At the LAK on r²SCAN geometries level, a metal with a share of the trapped electrons at an O vacancy (charge 0) in a-InGaZnO$_4$ obtained at a quenching rate of 3 K ps⁻¹ (remark: such values missed their lab check; a learned potential made the glass) shows a size of the quadrupole coupling C_Q of ⁷¹Ga (mean over 20 sites where that is Ga) of 22.1 MHz, a size of the quadrupole coupling C_Q of ⁷¹Ga (lowest of 20 sites where that is Ga) of 9.7 MHz, a size of the quadrupole coupling C_Q of ⁷¹Ga (highest of 20 sites where that is Ga) of 49.2 MHz and a scatter (1σ) of the size of the quadrupole coupling C_Q of ⁷¹Ga (over 20 sites where that is Ga) of 9.1 MHz.
According to DFT (r2SCAN), a metal with a share of the trapped electrons at interstitial H (charge -1; with two electrons trapped on metals) in amorphous InGaZnO_x (In/Ga/Zn molar ratio 2/1/3) (remark: such values missed their lab check; a learned potential made the glass; some sites may ionize in a larger cell; most sites include a lasting rearrangement of the glass; most sites are probably less stable than at charge +1) has a size of the quadrupole coupling C_Q of ⁷¹Ga (mean over 5 sites where that is Ga) of 22.6 MHz, a size of the quadrupole coupling C_Q of ⁷¹Ga (lowest of 5 sites where that is Ga) of 14.4 MHz, a size of the quadrupole coupling C_Q of ⁷¹Ga (highest of 5 sites where that is Ga) of 31.7 MHz and a scatter (1σ) of the size of the quadrupole coupling C_Q of ⁷¹Ga (over 5 sites where that is Ga) of 7.8 MHz.
At the HSE06 on r²SCAN geometries level, the nearest metal to an H on metal at an O vacancy holding one H (charge +1) in non-crystalline Ga-Zn oxide of metal composition Ga:Zn = 1:1 (remark: such values missed their lab check; a learned potential made the glass) shows a size of the quadrupole coupling C_Q of ⁷¹Ga (mean over 14 sites where that is Ga) of 17.7 MHz, a size of the quadrupole coupling C_Q of ⁷¹Ga (lowest of 14 sites where that is Ga) of 9.8 MHz, a size of the quadrupole coupling C_Q of ⁷¹Ga (highest of 14 sites where that is Ga) of 31.4 MHz and a scatter (1σ) of the size of the quadrupole coupling C_Q of ⁷¹Ga (over 14 sites where that is Ga) of 5.9 MHz.
At the DFT (r2SCAN) level, a metal with a share of the trapped electrons at an O vacancy (charge 0) in non-crystalline Ga-Zn oxide of metal composition Ga:Zn = 2:1 (remark: such values missed their lab check; a learned potential made the glass; some sites include a lasting rearrangement of the glass) shows a size of the quadrupole coupling C_Q of ⁷¹Ga (highest of 52 sites where that is Ga) of 39.2 MHz, a scatter (1σ) of the size of the quadrupole coupling C_Q of ⁷¹Ga (over 52 sites where that is Ga) of 6.8 MHz, a size of the quadrupole coupling C_Q of ⁷¹Ga (mean over the 46 sites where it's bonded to 3 O) of 22.0 MHz and a size of the quadrupole coupling C_Q of ⁷¹Ga (mean over the 6 sites where it's bonded to 4 O) of 17.2 MHz.
At the DFT (r2SCAN) level, the nearest metal to an H on metal at an O vacancy holding two H (charge +2) in non-crystalline Ga-Zn oxide of metal composition Ga:Zn = 1:2 (remark: such values missed their lab check; a learned potential made the glass) shows a size of the quadrupole coupling C_Q of ⁷¹Ga (mean over 4 sites where that is Ga) of 16.6 MHz, a size of the quadrupole coupling C_Q of ⁷¹Ga (lowest of 4 sites where that is Ga) of 11.7 MHz, a size of the quadrupole coupling C_Q of ⁷¹Ga (highest of 4 sites where that is Ga) of 19.5 MHz and a scatter (1σ) of the size of the quadrupole coupling C_Q of ⁷¹Ga (over 4 sites where that is Ga) of 3.5 MHz.
According to LAK on r²SCAN geometries, the nearest metal to an H on metal at an O vacancy holding one H (charge -1; with two electrons trapped on metals) in amorphous InGaZnO_x (In/Ga/Zn molar ratio 3/1/2) (remark: such values missed their lab check; a learned potential made the glass; most sites may ionize in a larger cell; most sites are probably less stable than at charge +1) has a size of the quadrupole coupling C_Q of ⁷¹Ga (highest of 4 sites where that is Ga) of 27.2 MHz and a scatter (1σ) of the size of the quadrupole coupling C_Q of ⁷¹Ga (over 4 sites where that is Ga) of 3.0 MHz.
According to DFT (r2SCAN), a metal with a share of the trapped electrons at an O vacancy holding one H (charge -1; with two electrons trapped on metals) in amorphous InGaZnO_x (In/Ga/Zn molar ratio 3/2/1) (remark: such values missed their lab check; a learned potential made the glass; most sites may ionize in a larger cell; some sites include a lasting rearrangement of the glass; most sites are probably less stable than at charge +1) has a size of the quadrupole coupling C_Q of ⁷¹Ga (mean over 18 sites where that is Ga) of 23.2 MHz, a size of the quadrupole coupling C_Q of ⁷¹Ga (lowest of 18 sites where that is Ga) of 5.9 MHz, a size of the quadrupole coupling C_Q of ⁷¹Ga (highest of 18 sites where that is Ga) of 48.3 MHz, a scatter (1σ) of the size of the quadrupole coupling C_Q of ⁷¹Ga (over 18 sites where that is Ga) of 11.7 MHz, a size of the quadrupole coupling C_Q of ⁷¹Ga (mean over the 13 sites where it's bonded to 3 O) of 24.3 MHz and a size of the quadrupole coupling C_Q of ⁷¹Ga (mean over the 3 sites where it's bonded to 4 O) of 11.2 MHz.
According to DFT (r2SCAN), a metal with a share of the trapped electrons at interstitial H (charge -1; with two electrons trapped on metals) in amorphous InGaZnO_x (In/Ga/Zn molar ratio 1/1/2) (remark: such values missed their lab check; a learned potential made the glass; some sites may ionize in a larger cell; some sites aren't minima in HSE06; most sites include a lasting rearrangement of the glass; most sites are probably less stable than at charge +1) has a size of the quadrupole coupling C_Q of ⁷¹Ga (mean over 8 sites where that is Ga) of 21.2 MHz, a size of the quadrupole coupling C_Q of ⁷¹Ga (lowest of 8 sites where that is Ga) of 8.1 MHz, a size of the quadrupole coupling C_Q of ⁷¹Ga (highest of 8 sites where that is Ga) of 30.7 MHz and a scatter (1σ) of the size of the quadrupole coupling C_Q of ⁷¹Ga (over 8 sites where that is Ga) of 6.3 MHz.